{"compound": "Al3YLa2O9", "space_group": "Cmmm, no. 65", "system": "biaxially strained by +1.6% in the (001) plane", "method": "optB88-vdW", "reciprocal of the direction-averaged inverse hole effective mass [m0]": 0.873}
{"compound": "Cu5AgI6", "space_group": "Pm, no. 6", "method": "DFT-PBE", "reciprocal of the direction-averaged inverse hole effective mass [m0]": 0.427}
{"compound": "wurtzite CdS", "space_group": "P63mc", "method": "DFT-PBEsol", "reciprocal of the direction-averaged inverse hole effective mass [m0]": 0.306, "lab value": "hole mass = 0.8 m_e (density-of-states)"}
{"compound": "ordered Ta0.5Nb0.5N", "space_group": "Imm2, no. 44", "method": "DFT-PBEsol", "reciprocal of the direction-averaged inverse hole effective mass [m0]": 0.157, "G_VRH [GPa]": 259.9, "polycrystalline Young's modulus (Hill) [GPa]": 625.1, "Poisson's ratio (Voigt–Reuss–Hill average)": 0.203, "isotropic aggregate VP [km s⁻¹]": 7.698}
{"compound": "SnGeSi2O8", "space_group": "Pmmm, no. 47", "method": "AM05", "reciprocal of the direction-averaged inverse hole effective mass [m0]": 1.356}
{"compound": "CsRbSnCl6", "space_group": "F-43m", "method": "DFT (LDA)", "remark": "doubtful", "reciprocal of the direction-averaged inverse hole effective mass [m0]": 1.246}
{"compound": "GaSc3O6", "space_group": "R3, no. 146", "system": "biaxially strained by -3% in the (11-20) plane", "method": "vdW-DF", "remark": "doubtful", "reciprocal of the direction-averaged inverse hole effective mass [m0]": 1.371}
{"compound": "ZrCl4", "space_group": "P2/c", "system": "at 4 GPa", "method": "r2SCAN+D3(BJ)", "remark": "doubtful", "reciprocal of the direction-averaged inverse hole effective mass [m0]": 1.290}
{"compound": "Hf2PbSrO6", "space_group": "P4/mmm, no. 123", "method": "DFT (LDA)", "remark": "doubtful", "reciprocal of the direction-averaged inverse hole effective mass [m0]": 1.436}
{"compound": "LiHTaNbO6", "space_group": "R3, no. 146", "method": "DFT-PBE", "reciprocal of the direction-averaged inverse hole effective mass [m0]": 2.037}
{"compound": "C-type Y2O3", "method": "DFT-PBEsol", "remark": "doubtful", "reciprocal of the direction-averaged inverse hole effective mass [m0]": 4.537}
{"compound": "tetragonal InLiO2", "system": "biaxially strained by +2.4% in the (001) plane", "method": "DFT-PBEsol", "remark": "doubtful", "reciprocal of the direction-averaged inverse hole effective mass [m0]": 1.364}
{"compound": "Sn2OF2", "space_group": "C2/m", "method": "rev-vdW-DF2", "remark": "doubtful: the k-points may have missed a band edge, or a crossing of bands", "reciprocal of the direction-averaged inverse hole effective mass [m0]": 0.775}
{"compound": "PbCsBr2I", "space_group": "Imma, no. 74", "system": "C2/m ordered phase", "method": "PBE+D3(BJ)", "reciprocal of the direction-averaged inverse hole effective mass [m0]": 0.140}
{"compound": "ordered AuI0.5Br0.5", "space_group": "I4_1md, no. 109", "method": "PBE+D3(BJ)", "reciprocal of the direction-averaged inverse hole effective mass [m0]": 0.917}
{"compound": "MoSTe", "space_group": "R3m, no. 160", "system": "at 4 gigapascals", "method": "PBE+D2", "remark": "doubtful: the gap is so narrow that the bands may be inverted", "reciprocal of the direction-averaged inverse hole effective mass [m0]": 0.726}